Compound, Symmetry, Case, Method, Remark, Result
Cu2HgGeSSe3, Cm, "(010) surface, 8.0 Å film", r2SCAN+D3(BJ)-ATM+SOC, doubtful: it includes the strain energy of another functional's geometry, surface formation energy 0.6 J/m2
Zr4CuAs, #124, "(101) face, 4.1-Å-thick slab", MACE-MPA-0 (machine-learned potential), -, surface formation energy 1.5 J/m2
Y4IrAg3, #123, "(110) face, 9.9-Å-thick slab", PBEsol, -, work function φ 3.4 eV
Co2NiCuAl4, #123, -, N12, -, density of states N(E) averaged over approximately EF ± 0.4 eV 0.543 states/eV per atom; spin polarisation near the Fermi level -3.23 %; largest single-site spin moment (m_max) 0.229 μB